Computed values

In2BiSe (space group R-3m), lattice parameters set to In2BiTe values; DFT-LDA; density of states within about 0.2 eV of the Fermi level: 0.445 states/eV per atom; mean Fermi velocity: 8.195 10⁵ m/s
CaRhMnSi2 (space group I-4m2); r²SCAN+rVV10; density of states within about 0.2 eV of the Fermi level: 0.347 states/eV per atom; spin polarisation near the Fermi level: 15.75 %; largest spin moment on one atom: 3.101 μB
BAl3N2P2 (space group P3m1); r2SCAN meta-GGA; density of states within about 0.2 eV of the Fermi level: 0.092 states/eV per atom
Ti2AgNiAl2 (space group P-6m2); HISS; density of states within about 0.2 eV of the Fermi level: 0.600 states/eV per atom
GeSi6C (space group P3m1), +1% biaxial strain in the (0001) plane; WC; density of states within about 0.2 eV of the Fermi level: 0.095 states/eV per atom
WCrSi2C4 (space group P3m1); rev-vdW-DF2; density of states within about 0.2 eV of the Fermi level: 0.396 states/eV per atom; spin polarisation near the Fermi level: 2.68 %; largest spin moment on one atom: 1.738 μB
ScRhCuSi (space group F-43m); OFR2; density of states within about 0.2 eV of the Fermi level: 0.512 states/eV per atom; mean Fermi velocity: 4.439 10⁵ m/s
Ti2NbAl5 (space group Pmmm); DFT (PBEsol); density of states within about 0.2 eV of the Fermi level: 0.440 states/eV per atom; shear modulus (Hill average): 84.13 GPa; Young's modulus (Hill average): 205.8 GPa; Poisson's ratio (Hill average): 0.223; longitudinal speed of sound in a polycrystal: 7.445 km/s; transverse speed of sound in a polycrystal: 4.443 km/s